Computed values

As measured, GaAs (F-43m) has a density of 5.3 g/cm³ (298 K). Within r2SCAN+rVV10, GaAs in P4₂/mnm is found to have a crystal density of 5.06 g cm⁻³. Within r2SCAN, ordered In₁.₅Al₀.₅F₃ in Fmmm is found to have a crystal density of 4.72 g cm⁻³. Within r2SCAN, Sc₅Pt₆Al in Immm is found to have a crystal density of 11.5 g cm⁻³. NpO₂(SeO₃) in P2₁/m was studied in r2SCAN+rVV10, where its crystal density equals 6.43 g cm⁻³. Tl₂CdMnF₆ in Fm3̄m was studied in r2SCAN+U, where its crystal density equals 7.09 g cm⁻³. Within r2SCAN+rVV10, Cu₃O₂(AsF₆) in C2/m is found to have a crystal density of 4.17 g cm⁻³. Yb2MgSe4 in Fd-3m was studied in r2SCAN+rVV10, where its crystal density equals 6.03 g cm⁻³. Within r2SCAN, InNbB₂O₆ in Pmn2₁ is found to have a crystal density of 3.83 g cm⁻³.